LuCd₂ in P6/mmm / r²SCAN / colour CIELAB (L*): 77 / colour CIELAB (a*): 9 / colour CIELAB (b*): 5 / colour CIELAB (C*): 10
La8Mg2Al in C2/m / r²SCAN / colour CIELAB (L*): 86 / colour CIELAB (a*): -1 / colour CIELAB (b*): 2 / colour CIELAB (C*): 2
La₂CuZn₃Ga₄ in P4̄m2 / r²SCAN / colour CIELAB (L*): 79 / colour CIELAB (a*): 1 / colour CIELAB (b*): 1 / colour CIELAB (C*): 1
Sr3CaAl8 in R3m / r²SCAN / colour CIELAB (L*): 79 / colour CIELAB (a*): 7 / colour CIELAB (b*): -3 / colour CIELAB (C*): 7